Calculated properties

Within GGA-PBEsol, a solute Mg atom at the [1$\bar{1}$0] symmetric tilt CSL boundary Σ19(331) in FCC Cu (A = 1.11 nm² per solute) (remark: the same calculation in r2SCAN missed its lab check) is found to have a solute binding energy at the most stable site relative to a substitutional site in bulk Cu, negative if bound of -0.37 eV.